* Fe (space group I4/mmm): PBEsol N(E) within ~0.4 eV of E_F 1.321 states/eV per atom, largest on-site spin moment 1.300 Bohr magnetons; vs experiment: Fe (fcc, Fm-3m): ordered moment 0.7 μB (for Fe, metastable fcc phase)
* LaMn2Li3 (space group P6/mmm), uniaxially strained by +2.4% along [1-100], zero transverse strain: PW91 N(E) within ~0.4 eV of E_F 0.780 states/eV per atom, largest on-site spin moment 3.578 Bohr magnetons
* NbW2MoS8 (space group Pmm2), fixed NbW2MoSe8 cell: PBEsol N(E) within ~0.4 eV of E_F 0.220 states/eV per atom
* Ga3AlN3As (space group P3m1): r²SCAN N(E) within ~0.4 eV of E_F 0.086 states/eV per atom
* Ti4Pd7Ge6 (space group Im-3m): PBEsol N(E) within ~0.4 eV of E_F 0.869 states/eV per atom
* Ti3VO8 (space group C222), uniaxially strained by -3% along [100], zero transverse strain: PBE (remark: doubtful) N(E) within ~0.4 eV of E_F 0.271 states/eV per atom, spin polarisation in the vicinity of the Fermi level 89.47 %
* ordered In1.5Ga1.5N2As (space group P3m1), under uniaxial strain of +1.5% in the [0001] direction: PBE N(E) within ~0.4 eV of E_F 0.179 states/eV per atom
* FeGeSi (space group Ima2), opposite spins on successive (110) layers: PBE (remark: doubtful) N(E) within ~0.4 eV of E_F 0.803 states/eV per atom
* HfMoN2 (space group P-6), under uniaxial strain of +3% in the [0001] direction: PBEsol N(E) within ~0.4 eV of E_F 0.208 states/eV per atom, strain energy 16.08 meV per atom, σ (uniaxial, tension positive) 14.83 GPa
* Co4IrSi10 (space group C2/m): LDA N(E) within ~0.4 eV of E_F 0.367 states/eV per atom
* MoCrO4 (space group Cmm2), under uniaxial strain of +2% in the [100] direction: PBEsol N(E) within ~0.4 eV of E_F 0.310 states/eV per atom, largest on-site spin moment 2.374 Bohr magnetons
* ordered W0.5Mo0.5B2 (space group P-6m2): WC N(E) within ~0.4 eV of E_F 0.274 states/eV per atom